{"formula": "Ag3ScZrTe5", "sg": "Pm", "xc": "r2SCAN+rVV10", "magnetic moment [μB per atom]": 0.00}
{"formula": "As2TeSeS", "sg": "Cc", "xc": "r2SCAN+rVV10", "magnetic moment [μB per atom]": 0.00}
{"formula": "Ti3FeCo4B2", "sg": "P4/mbm, tetragonal", "xc": "r2SCAN meta-GGA", "remark": "the magnetic order is undecided", "magnetic moment [μB per atom]": 0.14}
{"formula": "Bi2PdHfO6", "sg": "Pmna, orthorhombic", "xc": "r2SCAN+rVV10", "magnetic moment [μB per atom]": 0.00}
{"formula": "PdHf2O6", "sg": "Pnma, orthorhombic", "xc": "HSE06 hybrid DFT", "magnetic moment [μB per atom]": 0.00}
{"formula": "indium(I) iodide", "sg": "Cmcm, orthorhombic", "xc": "r2SCAN meta-GGA", "magnetic moment [μB per atom]": 0.00}
{"formula": "Ba4TaV3O12", "sg": "Immm, orthorhombic", "xc": "r2SCAN meta-GGA", "remark": "the magnetic order is undecided", "magnetic moment [μB per atom]": 0.00}
{"formula": "Pd3Pb", "sg": "Pm-3m", "xc": "r2SCAN meta-GGA", "magnetic moment [μB per atom]": 0.00}
{"formula": "Sr4Y4Mn2Fe3Zr3O24", "sg": "P21/c, monoclinic", "xc": "r2SCAN meta-GGA", "remark": "the magnetic order is undecided", "magnetic moment [μB per atom]": 0.00}
{"formula": "CoPdGe", "sg": "Cmcm, orthorhombic", "xc": "DFT (PBEsol)", "magnetic moment [μB per atom]": 0.00}
{"formula": "Sr3SnO4", "sg": "Cm, monoclinic", "xc": "r2SCAN meta-GGA", "magnetic moment [μB per atom]": 0.00}
{"formula": "NiAlAsSe", "sg": "P3m1, trigonal", "xc": "r2SCAN+rVV10", "magnetic moment [μB per atom]": 0.00}